Calculated properties

At the GGA-PBEsol level, the band of the antisymmetric C-H stretch of CH3 bonded to N (the lower in wavenumber of 2 such; 2 modes per cell) at the reacting site before the step O-H* + O-SiMe2(NMe2)* → (O)2SiMe2* + HNMe2 (earlier: SiMe2(NMe2)2 binds at O-H and loses NMe2 as HNMe2) on amorphous InGaZnO4 with a surface OH density of 6.9 nm⁻² (1.2 nm² cell) (remark: not checked against measurements; one small patch, and a learned potential made the glass; rough, from few k-points) shows an integrated IR absorption intensity per cell, summed over both in-plane polarisations of 43 km/mol.

At the rev-vdW-DF2 level, the band of the umbrella of CH3 bonded to Si (3 modes per cell) at the reacting site before the step O-SiMe3* + BCl3 → O-BCl2* + SiMe3Cl (earlier: SiMe3(NMe2) binds at O-H and loses NMe2 as HNMe2) on α-cristobalite SiO2(101) with 4.9 single silanols per nm² (1.6 nm² cell) (remark: not checked against measurements) shows a per-cell infrared absorption intensity for light polarized normal to the surface of 17 km/mol.

According to r2SCAN+rVV10, the band of the scissor of CH2 bonded to C and S (one mode per cell) at the reacting site after the step EtSH → SEt* + H* (EtSH dissociates at a bond to H) on bare Ru(0001) surface (1.0 nm² cell) (remark: not checked against measurements; the product may have lower forms) has a per-cell infrared absorption intensity for light polarized normal to the surface of 0.6 km/mol.

According to r2SCAN+rVV10, the band of the rock of CH3 bonded to N (the 3rd highest in wavenumber of 3 such; 2 modes per cell) at the reacting site after the step SiMe3(NMe2) → SiMe3* + NMe2* on p(2×2) buckled-dimer reconstruction of clean Si(100) (1.2 nm² cell) (remark: not checked against measurements; the product may have lower forms) has a per-cell infrared absorption intensity for light polarized normal to the surface of 0.4 km/mol.

According to rev-vdW-DF2, the band of the O-H stretch of hydrogen-bonded OH bonded to two Al (one mode per cell) at the reacting site after the step O-H* + Ru(EtCp)2 → O-Ru(EtCp)* + EtCpH on OH-terminated α-Al2O3(0001) with 15.3 bridging OH nm⁻² (1.4 nm² cell) (remark: not checked against measurements; the product may have lower forms) has a per-cell infrared absorption intensity for light polarized normal to the surface of 0.1 km/mol.

According to r2SCAN+rVV10, the band of the Mo-O stretch of O bonded to C and three Mo (the higher in wavenumber of 2 such; one mode per cell) at the reacting site before the step OMe* + H* → MeOH (earlier: MeOH dissociates at a bond to H) on bare Mo(110) surface (1.1 nm² cell) (remark: not checked against measurements) has a per-cell infrared absorption intensity for light polarized normal to the surface of 0.0 km/mol.

According to r2SCAN+rVV10, the band of the Mo-O stretch of O bonded to Ga and Mo (mixed with the Ga-O stretch of O bonded to Ga and Mo; one mode per cell) at the reacting site after the step O-H* + MoO2Cl2 → O-MoO2Cl* + HCl on GaAs(110) with all Ga on-top sites singly occupied by OH and all As on-top sites by H (1.4 nm² cell) (remark: not checked against measurements; the product may have lower forms) has a per-cell infrared absorption intensity for light polarized normal to the surface of 110 km/mol.

At the rev-vdW-DF2 level, the band of the rock of CH3 bonded to N (mixed with the antisymmetric N-C stretch of CH3 bonded to N; the 3rd highest in wavenumber of 4 such; 5 modes per cell) at the reacting site after the step Hf(NMe2)4 → Hf(NMe2)3* + NMe2* on bare Ir(111) surface (1.0 nm² cell) (remark: not checked against measurements; the product may have lower forms) shows a per-cell infrared absorption intensity for light polarized normal to the surface of 0.2 km/mol.